Compound  Symmetry  Functional  Formation energy from the elements [eV atom⁻¹]  expt.
InAsO$_{3}$  R3m  DFT-r2SCAN  -1.52  -
alpha-CoI2  P-3m1  r2SCAN+U+rVV10  -0.28  formation enthalpy = -88.7 kJ/mol (298 K)